Computed values

Compound, Symmetry, Functional, Result
Sr2MoO4, Pbca, r²SCAN+U, shortest Mo–O bond length 1.98 angstrom; shortest Sr–O bond length 2.43 angstrom
triclinic Y2V2O7, P-1, r²SCAN+U, mean force-constant self-term for Y 226 N/m; mean force-constant self-term for V 559 N/m; mean force-constant self-term for O 204 N/m